Relaxed structures from a DFT study of these cases, among others:
- the reaction OH(surface) + HF(g) → F(surface) + H2O(g) on α-cristobalite SiO2(101) with 4.9 single silanols per nm², after replacing 0.6 OH per nm² by F
- the reaction OH(surface) + 1/2 F2(g) → F(surface) + 1/2 O2(g) + 1/2 H2(g) on α-cristobalite SiO2(101) with 4.9 single silanols per nm², after replacing 0.6 OH per nm² by F
- the reaction OH(surface) + HF(g) → F(surface) + H2O(g) on α-cristobalite SiO2(101) with 4.9 single silanols per nm², after replacing 1.2 OH per nm² by F
- the reaction OH(surface) + 1/2 F2(g) → F(surface) + 1/2 O2(g) + 1/2 H2(g) on α-cristobalite SiO2(101) with 4.9 single silanols per nm², after replacing 1.2 OH per nm² by F
- the reaction OH(surface) + HF(g) → F(surface) + H2O(g) on α-cristobalite SiO2(101) with 4.9 single silanols per nm², after replacing 2.5 OH per nm² by F
- the reaction OH(surface) + 1/2 F2(g) → F(surface) + 1/2 O2(g) + 1/2 H2(g) on α-cristobalite SiO2(101) with 4.9 single silanols per nm², after replacing 2.5 OH per nm² by F
- the reaction OH(surface) + HF(g) → F(surface) + H2O(g) on α-cristobalite SiO2(101) with 4.9 single silanols per nm², after replacing 3.7 OH per nm² by F
- the reaction OH(surface) + 1/2 F2(g) → F(surface) + 1/2 O2(g) + 1/2 H2(g) on α-cristobalite SiO2(101) with 4.9 single silanols per nm², after replacing 3.7 OH per nm² by F

They can include metastable forms and reference structures, such as a clean host or a free molecule. Learned potentials proposed many of the starting structures, and made any amorphous part.

The surface at one coverage (FH15O63Si32), relaxed in r2SCAN+rVV10 with the first 40 atoms held:
111
Lattice="12.8567 0 0 -2.0524 12.6918 0 0 0 28" pbc="T T F"
H 7.08 2.814 2
H 3.353 5.987 2
H -0.375 9.16 2
H 8.755 12.333 2
H 1.73 0.184 2.474
H 10.859 3.357 2.474
H 7.132 6.53 2.474
H 3.405 9.703 2.474
O 5.86 1.102 3.332
O 2.133 4.275 3.332
O 11.262 7.448 3.332
O 7.535 10.621 3.332
Si 6.589 2.542 3.355
Si 2.862 5.715 3.355
Si -0.866 8.888 3.355
Si 8.264 12.061 3.355
Si 2.254 0.295 3.843
O 9.267 0.518 3.773
Si 11.383 3.467 3.843
O 5.539 3.691 3.773
Si 7.656 6.64 3.843
O 1.812 6.864 3.773
Si 3.929 9.813 3.843
O 10.941 10.037 3.773
O 0 2.816 3.898
O 9.129 5.989 3.898
O 5.402 9.162 3.898
O 1.675 12.335 3.898
Si 5.232 0.017 4.345
O 2.383 1.84 4.29
Si 1.505 3.19 4.345
O 11.512 5.013 4.29
Si 10.634 6.363 4.345
O 7.785 8.186 4.29
Si 6.907 9.536 4.345
O 4.058 11.358 4.29
O 7.806 2.577 4.414
O 4.078 5.75 4.414
O 0.351 8.923 4.414
O 9.481 12.096 4.414
Si 5.372 4.891 4.849
Si 9.104 1.718 4.853
O 10.405 2.675 4.864
O 6.682 5.84 4.865
Si 1.652 8.065 4.852
O 2.953 9.022 4.861
Si 10.781 11.239 4.853
O -0.774 12.194 4.862
O 5.268 0.666 5.819
O 1.523 3.835 5.822
O 10.65 6.968 5.845
O 6.935 10.173 5.825
O 5.129 4.316 6.338
O 1.474 7.494 6.35
O 8.909 1.146 6.352
O 10.598 10.669 6.354
O 0.067 2.17 7.227
O 5.526 8.465 7.235
O 1.768 11.673 7.208
Si 4.598 0.401 7.256
Si 0.859 3.584 7.267
O 9.2 5.34 7.316
Si 10.02 6.743 7.312
Si 6.277 9.9 7.268
O 3.57 1.596 7.596
O -0.151 4.791 7.617
O 9.018 7.965 7.649
O 5.238 11.088 7.61
Si 9.388 1.323 7.89
Si 5.633 4.485 7.864
Si 1.963 7.707 7.88
Si 11.092 10.888 7.882
O 7.102 3.83 8.006
O 10.868 0.728 8.108
O 3.434 7.085 8.112
O -0.295 10.271 8.116
O 9.487 2.887 8.299
Si 8.618 4.237 8.337
O 5.796 6.04 8.271
O 2.091 9.273 8.255
O -1.65 12.454 8.258
O 5.759 0.41 8.383
Si 12.408 1.129 8.365
O 2.025 3.582 8.385
O 11.176 6.736 8.438
Si 4.983 7.434 8.372
O 7.439 9.936 8.392
Si 1.252 10.646 8.359
Si 5.015 12.223 8.747
O 8.349 0.515 8.829
Si 3.333 2.709 8.751
O 4.609 3.702 8.838
Si -0.328 5.904 8.791
O 0.906 6.946 8.828
Si 8.777 9.112 8.77
O 10.046 10.11 8.841
O -0.273 1.824 9.826
F 8.713 4.854 9.79
O 5.204 8.121 9.833
O 1.47 11.35 9.813
H 0.624 1.84 10.188
O 2.986 1.977 10.161
O -0.45 5.212 10.243
H 6.093 8.049 10.205
O 8.426 8.454 10.215
H 2.365 11.29 10.175
O 4.655 11.515 10.168
H 3.317 1.081 10.293
H -0.636 4.269 10.286
H 5.041 10.651 10.347
H 9.068 7.87 10.627

The surface at one coverage (F2H14O62Si32), relaxed in r2SCAN+rVV10 with the first 40 atoms held:
110
Lattice="12.8567 0 0 -2.0524 12.6918 0 0 0 28" pbc="T T F"
H 7.08 2.814 2
H 3.353 5.987 2
H -0.375 9.16 2
H 8.755 12.333 2
H 1.73 0.184 2.474
H 10.859 3.357 2.474
H 7.132 6.53 2.474
H 3.405 9.703 2.474
O 5.86 1.102 3.332
O 2.133 4.275 3.332
O 11.262 7.448 3.332
O 7.535 10.621 3.332
Si 6.589 2.542 3.355
Si 2.862 5.715 3.355
Si -0.866 8.888 3.355
Si 8.264 12.061 3.355
Si 2.254 0.295 3.843
O 9.267 0.518 3.773
Si 11.383 3.467 3.843
O 5.539 3.691 3.773
Si 7.656 6.64 3.843
O 1.812 6.864 3.773
Si 3.929 9.813 3.843
O 10.941 10.037 3.773
O 0 2.816 3.898
O 9.129 5.989 3.898
O 5.402 9.162 3.898
O 1.675 12.335 3.898
Si 5.232 0.017 4.345
O 2.383 1.84 4.29
Si 1.505 3.19 4.345
O 11.512 5.013 4.29
Si 10.634 6.363 4.345
O 7.785 8.186 4.29
Si 6.907 9.536 4.345
O 4.058 11.358 4.29
O 7.806 2.577 4.414
O 4.078 5.75 4.414
O 0.351 8.923 4.414
O 9.481 12.096 4.414
Si 9.108 1.721 4.848
Si 10.775 11.237 4.85
O 10.409 2.677 4.862
Si 5.378 4.891 4.852
O 6.679 5.848 4.862
Si 1.648 8.063 4.854
O 2.95 9.021 4.864
O -0.772 12.186 4.865
O 5.249 0.625 5.845
O 1.538 3.835 5.821
O 10.672 7.019 5.815
O 6.91 10.169 5.831
O 8.94 1.149 6.348
O 5.2 4.296 6.343
O 1.448 7.486 6.349
O 10.536 10.664 6.339
O 0.151 2.119 7.231
O 9.214 5.348 7.2
Si 4.614 0.397 7.308
Si 0.887 3.562 7.266
Si 10.003 6.76 7.254
O 5.478 8.529 7.299
Si 6.278 9.933 7.296
O 1.774 11.672 7.32
O -0.163 4.737 7.612
O 8.985 7.96 7.6
O 3.605 1.607 7.655
O 5.284 11.158 7.655
Si 9.457 1.385 7.865
Si 5.704 4.522 7.867
Si 1.944 7.65 7.883
Si 11.057 10.832 7.86
O -0.332 10.171 7.987
O 10.916 0.748 8.104
O 7.176 3.902 8.099
O 3.419 7.036 8.073
O 9.584 2.952 8.228
O 5.821 6.089 8.217
Si 8.715 4.308 8.345
O 2.048 9.214 8.292
Si 1.185 10.564 8.336
O -1.631 12.387 8.265
O 5.78 0.414 8.433
Si 12.469 1.089 8.368
O 2.053 3.604 8.386
O 11.166 6.756 8.378
Si 4.95 7.441 8.388
O 7.458 9.951 8.398
Si -0.385 5.876 8.747
O 8.394 0.641 8.826
Si 3.38 2.768 8.769
O 4.665 3.743 8.834
O 0.903 6.85 8.828
Si 8.761 9.067 8.764
O 10.04 10.058 8.845
Si 5.098 12.317 8.76
O -0.171 1.774 9.83
O 8.925 5.002 9.805
F 1.266 11.186 9.787
O 5.058 8.028 9.887
H 0.718 1.709 10.201
O 3.017 2.12 10.216
H 9.82 4.95 10.166
O -0.755 5.172 10.167
H 5.927 8.232 10.248
O 8.432 8.341 10.177
F 4.954 11.673 10.187
H 8.717 7.428 10.292
H -0.357 4.317 10.361
H 3.654 1.542 10.644

The surface at one coverage (F4H12O60Si32), relaxed in r2SCAN+rVV10 with the first 40 atoms held:
108
Lattice="12.8567 0 0 -2.0524 12.6918 0 0 0 28" pbc="T T F"
H 7.08 2.814 2
H 3.353 5.987 2
H -0.375 9.16 2
H 8.755 12.333 2
H 1.73 0.184 2.474
H 10.859 3.357 2.474
H 7.132 6.53 2.474
H 3.405 9.703 2.474
O 5.86 1.102 3.332
O 2.133 4.275 3.332
O 11.262 7.448 3.332
O 7.535 10.621 3.332
Si 6.589 2.542 3.355
Si 2.862 5.715 3.355
Si -0.866 8.888 3.355
Si 8.264 12.061 3.355
Si 2.254 0.295 3.843
O 9.267 0.518 3.773
Si 11.383 3.467 3.843
O 5.539 3.691 3.773
Si 7.656 6.64 3.843
O 1.812 6.864 3.773
Si 3.929 9.813 3.843
O 10.941 10.037 3.773
O 0 2.816 3.898
O 9.129 5.989 3.898
O 5.402 9.162 3.898
O 1.675 12.335 3.898
Si 5.232 0.017 4.345
O 2.383 1.84 4.29
Si 1.505 3.19 4.345
O 11.512 5.013 4.29
Si 10.634 6.363 4.345
O 7.785 8.186 4.29
Si 6.907 9.536 4.345
O 4.058 11.358 4.29
O 7.806 2.577 4.414
O 4.078 5.75 4.414
O 0.351 8.923 4.414
O 9.481 12.096 4.414
Si 9.108 1.72 4.848
Si 1.646 8.063 4.849
Si 10.779 11.24 4.843
O 10.407 2.677 4.862
Si 5.377 4.891 4.852
O 6.678 5.85 4.864
O 2.952 9.017 4.867
O -0.77 12.189 4.865
O 5.26 0.634 5.839
O 1.553 3.847 5.814
O 10.652 7.009 5.824
O 6.914 10.148 5.843
O 8.948 1.121 6.338
O 5.192 4.302 6.345
O 1.416 7.484 6.339
O 10.561 10.664 6.333
O 0.175 2.124 7.207
Si 4.661 0.387 7.313
Si 0.915 3.561 7.263
O 9.251 5.346 7.277
Si 10.039 6.755 7.293
O 5.527 8.507 7.348
Si 6.321 9.916 7.326
O 1.87 11.637 7.329
O -0.133 4.729 7.629
O 3.617 1.561 7.679
O 9.033 7.959 7.673
O 5.315 11.124 7.703
Si 9.499 1.355 7.845
Si -1.721 10.855 7.83
Si 5.729 4.477 7.865
Si 1.96 7.618 7.855
O -0.262 10.173 7.943
O 7.202 3.851 8.037
O 3.436 6.975 7.955
O 10.964 0.712 8.055
O 9.625 2.921 8.187
O -1.545 12.409 8.225
Si 12.507 1.084 8.338
O 5.835 6.042 8.259
Si 4.945 7.375 8.339
O 2.105 9.173 8.288
Si 1.254 10.534 8.329
O 5.847 0.436 8.413
O 2.089 3.586 8.375
Si 8.731 4.257 8.366
O 11.232 6.768 8.38
O 7.514 9.939 8.414
O 8.461 0.606 8.83
Si 3.401 2.736 8.778
O 4.701 3.692 8.835
Si -0.344 5.864 8.768
O 0.958 6.824 8.839
Si 8.853 9.122 8.776
O 10.121 10.111 8.836
Si 5.141 12.315 8.778
O -0.159 1.761 9.806
F 4.998 7.945 9.806
F 1.319 11.136 9.788
O 8.829 4.837 9.867
H 0.72 1.688 10.199
O 3.024 2.112 10.231
H 9.697 5.022 10.241
O -0.707 5.176 10.191
F 8.692 8.485 10.201
F 4.956 11.708 10.215
H -0.363 4.296 10.372
H 3.659 1.551 10.681

The surface at one coverage (F6H10O58Si32), relaxed in r2SCAN+rVV10 with the first 40 atoms held:
106
Lattice="12.8567 0 0 -2.0524 12.6918 0 0 0 28" pbc="T T F"
H 7.08 2.814 2
H 3.353 5.987 2
H -0.375 9.16 2
H 8.755 12.333 2
H 1.73 0.184 2.474
H 10.859 3.357 2.474
H 7.132 6.53 2.474
H 3.405 9.703 2.474
O 5.86 1.102 3.332
O 2.133 4.275 3.332
O 11.262 7.448 3.332
O 7.535 10.621 3.332
Si 6.589 2.542 3.355
Si 2.862 5.715 3.355
Si -0.866 8.888 3.355
Si 8.264 12.061 3.355
Si 2.254 0.295 3.843
O 9.267 0.518 3.773
Si 11.383 3.467 3.843
O 5.539 3.691 3.773
Si 7.656 6.64 3.843
O 1.812 6.864 3.773
Si 3.929 9.813 3.843
O 10.941 10.037 3.773
O 0 2.816 3.898
O 9.129 5.989 3.898
O 5.402 9.162 3.898
O 1.675 12.335 3.898
Si 5.232 0.017 4.345
O 2.383 1.84 4.29
Si 1.505 3.19 4.345
O 11.512 5.013 4.29
Si 10.634 6.363 4.345
O 7.785 8.186 4.29
Si 6.907 9.536 4.345
O 4.058 11.358 4.29
O 7.806 2.577 4.414
O 4.078 5.75 4.414
O 0.351 8.923 4.414
O 9.481 12.096 4.414
Si 9.104 1.72 4.844
Si 5.376 4.892 4.844
Si 1.653 8.065 4.848
Si 10.777 11.236 4.848
O 10.408 2.674 4.866
O 6.683 5.843 4.864
O 2.951 9.025 4.864
O -0.775 12.191 4.866
O 5.256 0.641 5.837
O 1.524 3.811 5.838
O 10.676 6.992 5.832
O 6.935 10.185 5.822
O 8.895 1.136 6.332
O 5.169 4.294 6.326
O 1.484 7.471 6.339
O 10.561 10.647 6.335
Si 4.676 0.388 7.321
O 0.217 2.119 7.344
Si 0.962 3.554 7.327
O 9.342 5.294 7.297
Si 10.087 6.731 7.308
O 5.608 8.465 7.265
Si 6.346 9.899 7.295
O 1.838 11.668 7.319
O 3.661 1.578 7.715
O -0.079 4.723 7.724
O 9.047 7.897 7.693
O 5.309 11.069 7.696
Si 9.484 1.293 7.828
Si 5.771 4.483 7.815
Si 2.062 7.654 7.843
Si -1.716 10.79 7.838
O 10.953 0.633 7.916
O 7.233 3.8 7.908
O -0.244 10.135 7.922
O 3.53 7.013 7.996
O 9.632 2.848 8.247
O 5.94 6.037 8.194
O 2.173 9.218 8.232
Si 12.464 0.999 8.329
Si 8.743 4.185 8.298
Si 1.264 10.538 8.314
O -1.57 12.345 8.257
O 5.876 0.4 8.4
O 2.17 3.604 8.395
O 11.279 6.757 8.401
Si 5.061 7.388 8.354
O 7.547 9.937 8.372
O 8.486 0.524 8.828
Si 3.49 2.77 8.791
O 4.777 3.732 8.837
Si -0.247 5.929 8.785
O 1.037 6.891 8.828
Si 8.837 9.069 8.797
O 10.151 10.009 8.844
Si 5.145 12.252 8.78
F 12.508 1.561 9.797
F 8.799 4.781 9.758
O 5.144 7.979 9.85
F 1.31 11.104 9.781
F 3.295 2.165 10.224
F -0.448 5.341 10.226
O 8.458 8.461 10.25
F 4.964 11.642 10.213
H 6.004 8.115 10.262
H 9.092 7.921 10.727

The surface at one coverage (F8H8O56Si32), relaxed in r2SCAN+rVV10 with the first 40 atoms held:
104
Lattice="12.8567 0 0 -2.0524 12.6918 0 0 0 28" pbc="T T F"
H 7.08 2.814 2
H 3.353 5.987 2
H -0.375 9.16 2
H 8.755 12.333 2
H 1.73 0.184 2.474
H 10.859 3.357 2.474
H 7.132 6.53 2.474
H 3.405 9.703 2.474
O 5.86 1.102 3.332
O 2.133 4.275 3.332
O 11.262 7.448 3.332
O 7.535 10.621 3.332
Si 6.589 2.542 3.355
Si 2.862 5.715 3.355
Si -0.866 8.888 3.355
Si 8.264 12.061 3.355
Si 2.254 0.295 3.843
O 9.267 0.518 3.773
Si 11.383 3.467 3.843
O 5.539 3.691 3.773
Si 7.656 6.64 3.843
O 1.812 6.864 3.773
Si 3.929 9.813 3.843
O 10.941 10.037 3.773
O 0 2.816 3.898
O 9.129 5.989 3.898
O 5.402 9.162 3.898
O 1.675 12.335 3.898
Si 5.232 0.017 4.345
O 2.383 1.84 4.29
Si 1.505 3.19 4.345
O 11.512 5.013 4.29
Si 10.634 6.363 4.345
O 7.785 8.186 4.29
Si 6.907 9.536 4.345
O 4.058 11.358 4.29
O 7.806 2.577 4.414
O 4.078 5.75 4.414
O 0.351 8.923 4.414
O 9.481 12.096 4.414
Si 9.104 1.719 4.845
Si 5.376 4.892 4.845
Si 1.649 8.065 4.845
Si 10.779 11.238 4.845
O 10.407 2.674 4.865
O 6.68 5.847 4.865
O 2.953 9.02 4.865
O -0.775 12.193 4.865
O 5.263 0.649 5.832
O 1.536 3.822 5.832
O 10.665 6.995 5.832
O 6.938 10.168 5.832
O 8.904 1.124 6.33
O 5.176 4.297 6.33
O 1.449 7.47 6.33
O 10.579 10.643 6.33
Si 4.71 0.387 7.324
O 0.235 2.129 7.331
Si 0.983 3.56 7.324
O 9.365 5.301 7.33
Si 10.112 6.733 7.324
O 5.637 8.474 7.33
Si 6.385 9.906 7.324
O 1.909 11.648 7.33
O 3.671 1.553 7.726
O -0.056 4.726 7.726
O 9.073 7.898 7.726
O 5.345 11.071 7.726
Si 9.517 1.287 7.819
Si 5.79 4.46 7.819
Si 2.062 7.633 7.819
Si -1.665 10.806 7.818
O 10.986 0.624 7.889
O 7.258 3.797 7.888
O 3.531 6.97 7.889
O -0.196 10.142 7.888
O 9.665 2.844 8.221
O 5.938 6.017 8.221
O 2.211 9.19 8.221
O -1.517 12.363 8.22
Si 12.493 1 8.31
Si 8.766 4.173 8.31
Si 5.038 7.346 8.31
Si 1.311 10.519 8.309
O 5.925 0.429 8.383
O 2.199 3.602 8.383
O 11.328 6.775 8.383
O 7.6 9.948 8.383
O 8.531 0.525 8.837
Si 3.504 2.753 8.794
O 4.804 3.698 8.837
Si -0.223 5.927 8.794
O 1.077 6.872 8.837
Si 8.906 9.099 8.794
O 10.206 10.044 8.837
Si 5.178 12.272 8.794
F 12.529 1.549 9.781
F 8.801 4.723 9.781
F 5.075 7.897 9.781
F 1.347 11.069 9.781
F 3.293 2.158 10.227
F -0.434 5.332 10.227
F 8.696 8.505 10.227
F 4.968 11.677 10.227
